First-principles data

strontium rhodium arsenide (SrRh4As12) [No. 204]; r2SCAN meta-GGA; average QTAIM atomic volume of Sr 17.7 Å^3; average QTAIM atomic volume of Rh 17.0 Å^3; average QTAIM atomic volume of As 19.4 Å^3
Ag-Zn-Bi compound Ag6Zn6Bi [No. 71]; r2SCAN meta-GGA; average QTAIM atomic volume of Ag 18.3 Å^3; average QTAIM atomic volume of Zn 13.8 Å^3; average QTAIM atomic volume of Bi 25.8 Å^3
Ti2Ga3Al [Cmmm]; r2SCAN meta-GGA; average QTAIM atomic volume of Ti 11.6 Å^3; average QTAIM atomic volume of Ga 18.6 Å^3; average QTAIM atomic volume of Al 13.6 Å^3
C13H17Cl2N5O2Pt [No. 2]; r2SCAN+rVV10; average QTAIM atomic volume of Pt 18.8 Å^3; average QTAIM atomic volume of C 10.2 Å^3; average QTAIM atomic volume of O 16.7 Å^3; average QTAIM atomic volume of N 10.9 Å^3; average QTAIM atomic volume of H 5.5 Å^3; average QTAIM atomic volume of Cl 32.9 Å^3
Ba-Mg compound Ba4Mg3 [No. 139]; r2SCAN meta-GGA; average QTAIM atomic volume of Ba 46.0 Å^3; average QTAIM atomic volume of Mg 46.5 Å^3
Rh5Ge2Si [No. 55]; r2SCAN meta-GGA; average QTAIM atomic volume of Rh 15.5 Å^3; average QTAIM atomic volume of Ge 12.1 Å^3; average QTAIM atomic volume of Si 8.9 Å^3
sodium plutonium chloride (NaPuCl5) [No. 15]; r2SCAN+U; average QTAIM atomic volume of Na 10.5 Å^3; average QTAIM atomic volume of Pu 17.8 Å^3; average QTAIM atomic volume of Cl 33.0 Å^3
Dy3SbO3 [No. 12]; r2SCAN meta-GGA; average QTAIM atomic volume of Dy 15.2 Å^3; average QTAIM atomic volume of Sb 38.9 Å^3; average QTAIM atomic volume of O 14.7 Å^3
Mn-Zn-Ga compound MnZn2Ga [No. 123]; r2SCAN meta-GGA; average QTAIM atomic volume of Mn 12.6 Å^3; average QTAIM atomic volume of Zn 13.8 Å^3; average QTAIM atomic volume of Ga 15.7 Å^3
La-Sc-Pt-Ga compound LaScPt2Ga2 [No. 164]; r2SCAN meta-GGA; average QTAIM atomic volume of La 22.2 Å^3; average QTAIM atomic volume of Sc 10.5 Å^3; average QTAIM atomic volume of Pt 27.0 Å^3; average QTAIM atomic volume of Ga 16.5 Å^3
Tl3At2Br [No. 71]; r2SCAN+rVV10; average QTAIM atomic volume of Tl 33.9 Å^3; average QTAIM atomic volume of At 52.9 Å^3; average QTAIM atomic volume of Br 40.0 Å^3
rubidium lithium iron arsenide (Rb2LiFeAs2) [No. 72]; r2SCAN+rVV10; average QTAIM atomic volume of Rb 28.8 Å^3; average QTAIM atomic volume of Li 3.9 Å^3; average QTAIM atomic volume of Fe 14.2 Å^3; average QTAIM atomic volume of As 38.6 Å^3
Cr-Mn-Fe compound CrMnFe [No. 156]; r2SCAN meta-GGA; average QTAIM atomic volume of Cr 12.0 Å^3; average QTAIM atomic volume of Mn 12.3 Å^3; average QTAIM atomic volume of Fe 12.9 Å^3
Li-La-In compound Li2La3In4 [No. 12]; r2SCAN meta-GGA; average QTAIM atomic volume of Li 4.1 Å^3; average QTAIM atomic volume of La 27.7 Å^3; average QTAIM atomic volume of In 38.8 Å^3
Mg-Cu-Al compound MgCu4Al3 [No. 123]; r2SCAN meta-GGA; average QTAIM atomic volume of Mg 5.2 Å^3; average QTAIM atomic volume of Cu 18.6 Å^3; average QTAIM atomic volume of Al 9.0 Å^3
potassium barium protactinium oxide (K2BaPa2O7) [No. 139]; r2SCAN meta-GGA; average QTAIM atomic volume of K 21.6 Å^3; average QTAIM atomic volume of Ba 23.5 Å^3; average QTAIM atomic volume of Pa 15.7 Å^3; average QTAIM atomic volume of O 16.9 Å^3
Pr6Si4S17 [P-1]; r2SCAN meta-GGA; average QTAIM atomic volume of Pr 20.1 Å^3; average QTAIM atomic volume of Si 5.4 Å^3; average QTAIM atomic volume of S 29.4 Å^3
cobalt palladium selenide (CoPdSe4) [No. 10]; r2SCAN+rVV10; average QTAIM atomic volume of Co 10.3 Å^3; average QTAIM atomic volume of Pd 15.8 Å^3; average QTAIM atomic volume of Se 21.7 Å^3
Mg-Ag-Zn compound Mg2Ag5Zn5 [No. 12]; r2SCAN meta-GGA; average QTAIM atomic volume of Mg 5.9 Å^3; average QTAIM atomic volume of Ag 20.9 Å^3; average QTAIM atomic volume of Zn 15.3 Å^3
cesium sodium plutonium chloride (CsNaPuCl6) [No. 163]; r2SCAN+U; average QTAIM atomic volume of Cs 39.9 Å^3; average QTAIM atomic volume of Na 9.3 Å^3; average QTAIM atomic volume of Pu 18.1 Å^3; average QTAIM atomic volume of Cl 36.4 Å^3
C14H19N7 [No. 2]; r2SCAN+rVV10; average QTAIM atomic volume of C 10.1 Å^3; average QTAIM atomic volume of H 6.4 Å^3; average QTAIM atomic volume of N 12.4 Å^3
Sc-Hg-Tl compound Sc2HgTl [No. 225]; r2SCAN meta-GGA; average QTAIM atomic volume of Sc 13.0 Å^3; average QTAIM atomic volume of Hg 30.7 Å^3; average QTAIM atomic volume of Tl 32.0 Å^3
silver niobium selenide (AgNb2Se4) [No. 156]; r2SCAN+rVV10; average QTAIM atomic volume of Ag 21.1 Å^3; average QTAIM atomic volume of Nb 14.2 Å^3; average QTAIM atomic volume of Se 24.9 Å^3
MgIr [Pm-3m]; r2SCAN meta-GGA; average QTAIM atomic volume of Mg 4.8 Å^3; average QTAIM atomic volume of Ir 24.7 Å^3
C11H12N4 [No. 15]; r2SCAN+rVV10; average QTAIM atomic volume of C 9.2 Å^3; average QTAIM atomic volume of H 5.9 Å^3; average QTAIM atomic volume of N 17.9 Å^3
Ba2ZnTeO6 [R-3m]; r2SCAN meta-GGA; average QTAIM atomic volume of Ba 22.5 Å^3; average QTAIM atomic volume of Zn 8.7 Å^3; average QTAIM atomic volume of Te 8.2 Å^3; average QTAIM atomic volume of O 13.2 Å^3
Li-Au-Cd compound Li6AuCd5 [No. 71]; r2SCAN meta-GGA; average QTAIM atomic volume of Li 3.6 Å^3; average QTAIM atomic volume of Au 34.3 Å^3; average QTAIM atomic volume of Cd 30.1 Å^3
cesium rubidium phosphide (CsRbP3) [No. 69]; r2SCAN+rVV10; average QTAIM atomic volume of Cs 41.0 Å^3; average QTAIM atomic volume of Rb 28.3 Å^3; average QTAIM atomic volume of P 31.4 Å^3
C13H10Cl2N2PdS [P-1]; r2SCAN+rVV10; average QTAIM atomic volume of N 11.5 Å^3; average QTAIM atomic volume of H 6.5 Å^3; average QTAIM atomic volume of Pd 20.8 Å^3; average QTAIM atomic volume of C 10.2 Å^3; average QTAIM atomic volume of S 20.0 Å^3; average QTAIM atomic volume of Cl 31.6 Å^3
nickel vanadium sulfide (Ni2VS3) [No. 11]; r2SCAN+rVV10; average QTAIM atomic volume of Ni 11.0 Å^3; average QTAIM atomic volume of V 9.0 Å^3; average QTAIM atomic volume of S 21.8 Å^3
vanadium tungsten oxide (VWO4) [No. 33]; r2SCAN+U; average QTAIM atomic volume of V 7.7 Å^3; average QTAIM atomic volume of W 9.7 Å^3; average QTAIM atomic volume of O 11.6 Å^3
Sr3NAt3 [No. 12]; r2SCAN+rVV10; average QTAIM atomic volume of Sr 21.9 Å^3; average QTAIM atomic volume of N 24.4 Å^3; average QTAIM atomic volume of At 57.6 Å^3